Computed values

tetragonal Mo2TaTiGe2 (No. 99); hybrid DFT (HSE06); density of states within about 0.2 eV of the Fermi level: 0.566 states/eV per atom
tetragonal Ag2MgGeO4 (No. 82); HISS; theoretical band gap: 2.87 eV
TiMoS3Se (P3m1), +0.75% uniaxial strain along [11-20]; BEEF-vdW; density of states within about 0.2 eV of the Fermi level: 0.387 states/eV per atom; energy relative to the unstrained cell: 0.457 meV/atom; uniaxial stress, positive in tension: 0.995 GPa
CsMgBr3 (P63/mmc), on the lattice of CsMgI3; DFT (r2SCAN) (remark: without LO-TO splitting); top optical phonon: 272 cm⁻¹
monoclinic ordered CsKCdTe1.5Se0.5 (No. 5); optB88-vdW; energy of formation: -0.87 eV per atom
orthorhombic ordered AlAs0.25P0.75 (No. 38); HLE17; mean electron mass: 0.37 electron masses
HgIn4Sb4S (R3m); SevenNet-0+D3(BJ) (machine-learned potential); shear modulus (Hill average): 8.50 GPa; Young's modulus (Hill average): 23.82 GPa; elastic constant C11: 54.54 GPa; elastic constant C12: 34.29 GPa; elastic constant C13: 32.23 GPa; elastic constant C33: 57.68 GPa
tetragonal Re2NbZr (No. 123); DFT-LDA (remark: without LO-TO splitting); top optical phonon: 288 cm⁻¹
tetragonal SnIn2AgAu2 (No. 115), -2.25% equibiaxial strain in (001); r2SCAN+SOC; density of states within about 0.2 eV of the Fermi level: 0.343 states/eV per atom; mean in-plane stress, positive in tension: -1.000 GPa
orthorhombic VW2NbC4 (No. 35); PET-OMat-S (machine-learned potential); shear modulus (Hill average): 190.6 GPa; Young's modulus (Hill average): 477.5 GPa; Poisson's ratio (Hill average): 0.252; longitudinal speed of sound in a polycrystal: 7.228 km/s; transverse speed of sound in a polycrystal: 4.160 km/s; elastic Debye temperature: 627.2 K
orthorhombic ordered Sc0.25Ga0.25Al0.5N (No. 25); r2SCAN+rVV10; theoretical band gap: 3.06 eV
MgZn8 (I4/mmm); PET-OMat-S (machine-learned potential); shear modulus (Hill average): 8.56 GPa; Young's modulus (Hill average): 24.61 GPa; elastic constant C11: 73.45 GPa; elastic constant C12: 66.64 GPa; elastic constant C13: 53.80 GPa; elastic constant C33: 90.66 GPa
monoclinic ordered Sn0.1Si0.3Ge0.6 (No. 8), at 8 GPa; DFT (PBEsol) (remark: without LO-TO splitting); top optical phonon: 438 cm⁻¹
NaScGeBr3Cl3 (P1); DFT (r2SCAN); theoretical smallest direct gap: 3.073 eV
trigonal BiTeF (No. 156), under uniaxial strain of +1.6% in the [11-20] direction; SevenNet-0+D3(BJ) (machine-learned potential) (remark: doubtful: it relaxed to a cell whose proportions differ from the given one's by over 8%); energy relative to the unstrained cell: 0.538 meV/atom; uniaxial stress, positive in tension: 0.435 GPa
cubic NbTlBa2O6 (No. 225); SCAN+rVV10; theoretical band gap: 2.71 eV